[LDA] PdPtF8 (Imm2) (remark: doubtful: it relaxed to a cell whose proportions differ from the given one's by over 8%): electron band mass = 2.65 mₑ